{"formula": "MgNi3InSe2", "sg": "#166", "xc": "r2SCAN", "mean atomic volume [Å³ per atom]": 17.0}
{"formula": "RbCu2As4", "sg": "#64", "xc": "r2SCAN+rVV10", "mean atomic volume [Å³ per atom]": 22.2}
{"formula": "K2CuO3", "sg": "Immm", "xc": "r2SCAN", "mean atomic volume [Å³ per atom]": 16.4}
{"formula": "HfRuTe", "sg": "#216", "case": "no spin", "xc": "PBE", "mean atomic volume [Å³ per atom]": 20.8}
{"formula": "CaMn2O5", "sg": "#63", "xc": "r2SCAN+U", "site magnetic moment (max.) [μB]": 2.61, "volume magnetization μ0M [T]": 0.83, "energetic preference for ferromagnetism over the lowest-lying alternative ordering [meV per magnetic atom]": 1}
{"formula": "LiTi2Cl6", "sg": "#2", "xc": "r2SCAN+rVV10", "formation energy per atom [eV per atom]": -1.98}
{"formula": "NaBiTi2O6", "sg": "#146", "xc": "HSE06", "mean atomic volume [Å³ per atom]": 11.7}
{"formula": "BaVIr5P2", "sg": "#123", "xc": "r2SCAN", "total magnetic moment per atom [μB/atom]": 0.00}